Computed values

We ran PBEsol on InAlO2 (space group P63/mmc) and found that its lattice constant a is 2.900 Å and its lattice constant c is 12.87 Å.
When a Ge substitutional on In (GeIn) in LiInBr2I2 (space group P2/m) (substituted fraction x = 1/4) is calculated with PBE+D3(BJ), the lattice constant a is 6.666 Å, the lattice constant b is 4.044 Å, the lattice constant c is 6.837 Å, the mean distance from the doped site to its 6 nearest neighbours is 2.801 Å and the change in volume per atom is -1.557 %.
We ran PBEsol on a Ni substitutional on Co (NiCo) (next to 6 Co, 1 Ge and 6 Si) in ordered CoGe0.25Si0.75 (space group R3) (substituted fraction x = 1/16) and found that its lattice constant a is 6.273 Å, its lattice constant c is 7.745 Å, its mean distance from the doped site to its 13 nearest neighbours is 2.552 Å and its change in volume per atom is 0.217 %.
We ran PBE on a Bi substitutional on Ti (BiTi) in Sr2TiSnO6 (space group I4/m) (substituted fraction x = 1/4) and found that its lattice constant a is 5.750 Å, its lattice constant c is 8.131 Å, its mean distance from the doped site to its 6 nearest neighbours is 2.182 Å and its change in volume per atom is 3.886 %.